DFT results

PBEsol gives Cu5Co4Ni [P4/mmm, no. 123] (remark: doubtful) a total magnetic moment per atom of 0.61 μ_B/atom. rev-vdW-DF2 gives PtSi2C2Sn [P3m1, no. 156] a heat of formation of -0.06 eV atom⁻¹. PBE gives Co3Au3Sn2 [R-3m] (remark: doubtful: it relaxed to a cell whose proportions differ from the given one's by over 8%) an electronic density of states near the Fermi level (within about 0.2 eV) of 0.800 states/eV per atom, a spin polarization around the Fermi energy of -45.73 % and a highest spin moment of any atom of 1.757 Bohr magnetons. PBEsol predicts that AlBNP [P-6m2, no. 187] (remark: doubtful: the gap is so narrow that the bands may be crossed or inverted) has a calculated lowest direct bandgap of 0.437 eV.